According to PBEsol ΔSCF on r²SCAN+rVV10 geometries, a surface Ga atom (bonded to 3 O, and to Cl of the adsorbate; 0.2 Å below the adsorbate-free surface's top heavy atom) beside intact adsorbed HfCl4 on bare β-Ga₂O₃ (010) surface (areal coverage of 0.73 per square nanometer) (remark: its lab check passed, but had no case like this; the surface is metastable, as it has a lower form; its calibration, in a metal, may not carry over; at best metastable, as a reacted form is lower; a bond of the surface opens) has a core-level Ga 2p3/2 binding energy (from the vacuum level of the adsorbate-free surface, calibrated to one measured line) of 1123.15 eV.
At the PBEsol ΔSCF on r²SCAN+rVV10 geometries level, a surface Ga atom (bonded to 3 As, and to F of the adsorbate; 0.3 Å below the adsorbate-free surface's top heavy atom; one of 4 alike) beside reacted SF6 (split into F3S (with no bond to the surface) and 3 × F (on Ga)) on pristine GaAs(110) (areal coverage of 0.74 per square nanometer) (remark: its lab check passed, but had no case like this; its calibration, in a metal, may not carry over; other products may be lower) shows a core-level Ga 2p3/2 binding energy (from the vacuum level of the adsorbate-free surface, calibrated to one measured line) of 1122.00 eV.